Q: What does HSE give for CsSrTlI6 (P312) (on the lattice of CsSrInI6)?
A: The calculated band gap is 1.80 eV.

Task: estimate the DFT-LDA result for Hg2PdCu3 (P-3m1).
Answer: density of states within about 0.2 eV of the Fermi energy 0.329 states/eV per atom

Q: What does r²SCAN give for Ba4CdTe5 (I4/mmm)?
A: The frequency of the lowest Γ-point optical mode (negative values denote imaginary frequencies) is -84.31 cm-1.

Q: What does GGA-PBEsol give for In3Al2P4Sb (Imm2) (uniaxial [100] strain of -1.6%)?
A: The frequency of the lowest Γ-point optical mode (negative values denote imaginary frequencies) is 38.61 cm-1.

Task: estimate the RS-DDH+SOC result for InBiTa2O8 (P-1) (-1.6% biaxial strain in the (001) plane).
Answer: calculated minimum direct energy gap 4.706 eV

Q: What does r²SCAN give for Zr3CN2 (P-3m1) (with the lattice vectors of Ti3CN2)?
A: The phonon resistivity ρ_ph perpendicular to c at T = 300 K is 6.902 micro-ohm cm, the ρ_c (phonon-limited, 300 K) is 6.303 micro-ohm cm, the EPC constant λ is 0.501 and the electron mean free path (EMFP) at 300 K is 12.17 nm.

Task: estimate the PBEsol+SOC result for LaCoNiAs2 (I-4m2) (uniaxial [001] strain of -2%).
Answer: density of states within about 0.2 eV of the Fermi energy 0.850 states/eV per atom, max. atomic spin moment m_s 0.410 μB and largest orbital moment magnitude on any atom 0.055 μB

Task: estimate the AM05 result for TiWCu2Ge4 (P4mm) (remark: doubtful: it includes the strain energy of another functional's geometry).
Answer: formation energy per atom -0.17 eV/atom